DFT results

Q: What does LDA give for the CdTe(001) surface (Pnma) (11.5-Å-thick slab)?
A: The ionization potential is 5.5 eV.
Measurements on CdTe (phase not stated) find an ionisation energy of 5.78 eV (photothreshold).

Task: estimate the PBEsol+D3(BJ) result for Hg_i[0] in MgCd2HgS4 (Pm) (supercell size: 32 atoms).
Answer: theoretical widest gap near the Fermi level 0.873 eV and theoretical gap between filled and empty levels 0.873 eV

Q: What does r²SCAN+rVV10 give for Co substituting for Ti in Ti2AlC MAX phase (P63/mmc) (1 in 16)?
A: The substitution energy is 2.7 eV.

Task: estimate the MGGAC result for Sc3IrGa2Al3 (P-62m).
Answer: density of states within about 0.2 eV of the Fermi level 0.312 states/eV per atom

Task: estimate the r2SCAN result for Na_Ag[0] in Na2AgAsS4 (I-4) (supercell size: 32 atoms).
Answer: mean outward shift of the defect site's first shell of neighbours 0.026 Å and largest shift of a host atom 1.004 Å

Task: estimate the r2SCAN result for the Mg6Pd2Zn(11-20) surface (P-3m1) (9.2-Å-thick slab).
Answer: work function 3.9 eV

Task: estimate the HSE06 result for Rb2NaLiCu2As2 (Pm).
Answer: formation energy -0.4 eV/atom

Q: What does PBEsol give for the Ca2CuFeO3S(100) surface (P4/nmm) (9.4-Å-thick slab)?
A: The magnetic moment is 0.5 μB/atom.

Task: estimate the LDA result for the Y2S2Se(100) surface (Immm) (12.0-Å-thick slab).
Answer: ionization potential 5.0 eV

Task: estimate the BEEF-vdW result for the Ir8Pd(001) surface (I4/mmm) (3.8-Å-thick slab) (remark: doubtful: it includes the strain energy of another functional's geometry).
Answer: surface energy 2.7 J/m2

Q: What does r2SCAN give for the (11-20) surface of K4ZnSb2 (R-3m) (8.9 Å film)?
A: The surface energy is 0.3 J/m2.

Task: estimate the PET-OMAD-S (machine-learned potential) result for ordered K0.6Na0.4I (Immm).
Answer: bulk modulus 13 GPa

Q: What does PBEsol give for ordered In0.25Al0.75As (P1)?
A: The hole mass (harmonic mean over directions) is 0.189 m_e.

Task: estimate the N12 result for the Sc2CS(11-20) surface (P6_3/mmc) (6.8-Å-thick slab).
Answer: theoretical smallest direct gap 1.009 eV

Task: estimate the optB88-vdW result for HfTi5In6 (Immm).
Answer: density of states within about 0.4 eV of the Fermi level 0.830 states/eV per atom

Task: estimate the rVV10 result for the UAsS(100) surface (P4/nmm) (9.5-Å-thick slab) (remark: doubtful: the cell isn't fully relaxed).
Answer: surface energy 1.2 J/m2

Task: estimate the vdW-DF2 result for W2Mo4AlGa (Pmmm).
Answer: density of states within about 0.4 eV of the Fermi level 0.482 states/eV per atom and energy of mixing from WMo2Al and WMo2Ga in the P42/mmc structure -0.653 meV/atom

Task: estimate the HSE06 result for a neutral Pd vacancy in Ba4PdSeI2 (P2/m) (32-atom cell, from the pure elements) (remark: doubtful: it includes the strain energy of another functional's geometry).
Answer: formation energy 1.8 eV

Task: estimate the LDA result for the RbHgBiBr6(11-20) surface (P312) (3.7-Å-thick slab).
Answer: electron affinity 3.6 eV

Q: What does vdW-DF2 give for HfCu4Zn4 (I4/mmm)?
A: The density of states within about 0.2 eV of the Fermi level is 0.322 states/eV per atom.

Q: What does HSE06+D3(BJ) give for Va_Hg[0] in HgO (C2/c) (supercell of 36 atoms, under mercury-rich conditions) (remark: doubtful: it includes the strain energy of another functional's geometry)?
A: The formation energy is 2.9 eV.

Q: What does PBEsol give for a (11-20) film of TaWC2 (thickness of about 7 Å, with substitution of the outermost Ta by Mo)?
A: The density of states within about 0.2 eV of the Fermi level is 0.594 states/eV per atom.

Q: What does HSE06 give for Va_Ir[0] (5-fold site) in La2Ir3NiP4 (P-4m2) (supercell size: 40 atoms)?
A: The density of states within about 0.4 eV of the Fermi level is 0.338 states/eV per atom.

Task: estimate the HISS result for Co_Mn[0] in a sheet of Mn2CoO6 (supercell size: 27 atoms) (remark: not the ground state).
Answer: theoretical widest gap near the Fermi level 3.755 eV, theoretical gap between filled and empty levels 3.755 eV, net spin moment of the cell 19 μB and largest spin moment on one atom 2.823 μB